Within r2SCAN+rVV10, HfRuMoN3 in I4mm is found to have an electronic density of states near the Fermi level (within about 0.2 eV) of 0.693 states/eV per atom.
Within DFT-PBEsol, In2CoNiBi2 in #160 (uniaxially strained by +2.25% along [0001], zero transverse strain) is found to have an electronic density of states near the Fermi level (within about 0.2 eV) of 0.726 states/eV per atom, a ΔE vs. the undeformed cell of 3.015 meV per atom and a uniaxial stress (tension positive) of 1.972 GPa.
Within DFT-PBEsol, Ag5NiSn2 in Pm (-0.5% biaxial strain in the (100) plane) is found to have an electronic density of states near the Fermi level (within about 0.2 eV) of 0.373 states/eV per atom, a ΔE vs. the undeformed cell of 0.356 meV per atom and a ⟨σ∥⟩ (tension positive) of -0.624 GPa.
Co2NiPt in I4/mmm (on the lattice of Co2NiCu) was studied in LDA (VWN), where its electronic density of states near the Fermi level (within about 0.2 eV) equals 1.076 states/eV per atom, its Fermi velocity averaged over the Fermi surface equals 3.142 10⁵ m/s, its spin polarisation near the Fermi level equals -50.66 % and its maximum site-projected spin moment equals 1.592 μB.